First-principles data

| formula | symmetry | case | theory | remark | highest zone-center phonon [cm-1] |
|---|---|---|---|---|---|
| NiO2F2 | P-1 | - | rVV10 | without LO-TO splitting | 1184 |
| La3Ag | P4/mmm, tetragonal | - | DFT (PBEsol) | without LO-TO splitting | 106 |
| HgZnSeTe | I2_12_12_1, orthorhombic | P = 8 GPa | r2SCAN meta-GGA | without LO-TO splitting | 261 |
| Na2YScS4 | P-3m1, trigonal | - | PET-OMat-S (machine-learned potential) | without LO-TO splitting | 341 |
| V3C2N | Immm, orthorhombic | (001) plane strained biaxially by +1.5% | GFN1-xTB (tight binding) | without LO-TO splitting | 508 |
| Ta2VB4 | Immm, orthorhombic | - | SevenNet-l3i5 (machine-learned potential) | without LO-TO splitting | 939 |
| RhPt2Zn | Cmmm, orthorhombic | (001) plane strained biaxially by -1.5% | PET-OMat-S (machine-learned potential) | without LO-TO splitting | 225 |
| CsKSeF6 | P312 | - | r2SCAN meta-GGA | without LO-TO splitting | 523 |
| CuCd2GaTe4 | I-4, tetragonal | - | DFT (PBEsol) | without LO-TO splitting | 204 |
| double perovskite NaLa2TaO6 | - | +1.5% shear deformation between [010] and [100] | CHGNet 0.3.0 (machine-learned potential) | without LO-TO splitting | 649 |
| LaCuAs2 | R-3m, rhombohedral | - | PET-MAD-S 1.6 (machine-learned potential) | without LO-TO splitting | 132 |
| MgBe2P2 | P-3m1, trigonal | at the lattice parameters of MgBe2As2 | PET-OMat-S (machine-learned potential) | without LO-TO splitting | 475 |
| InHgBi2As2 | Pm, monoclinic | at the lattice parameters of CdHgBi2As2 | DFT (PBEsol) | without LO-TO splitting | 154 |
| PdF4 | Fdd2, orthorhombic | biaxially strained by +2.4% in the (001) plane, cell otherwise fixed | r2SCAN meta-GGA | without LO-TO splitting | 666 |
| HfTiN2S | I4mm, tetragonal | (001) plane strained biaxially by +1% | r2SCAN meta-GGA | without LO-TO splitting | 660 |
| In3SbTe2 | I4/mmm, tetragonal | - | DFT (PBEsol) | without LO-TO splitting | 126 |
| In3AlAs2Sb2 | P3m1, trigonal | uniaxially strained by +1% along [0001] | DFT (PBEsol) | without LO-TO splitting | 323 |
| MgCdHg2Se4 | I-42m, tetragonal | - | r2SCAN meta-GGA | without LO-TO splitting | 273 |
| LaIrP | I4_1md, tetragonal | - | PET-OMat-S (machine-learned potential) | without LO-TO splitting | 351 |
| RbKZn2P2 | P-3m1, trigonal | - | DFT (PBEsol) | without LO-TO splitting | 323 |
| CH4 | I-43m, cubic | P = 1.5 GPa | HSE06+D3 | without LO-TO splitting | 3187 |
| AuSn2Sb | R-3m, rhombohedral | (0001) plane strained biaxially by +1% | DFT (PBEsol) | without LO-TO splitting | 120 |
| LiCaRuGa3 | R3m, rhombohedral | (0001) plane strained biaxially by -1.5% | DFT (PBEsol) | without LO-TO splitting | 340 |
| Au3In | Pm-3m | - | SG4 | without LO-TO splitting | 142 |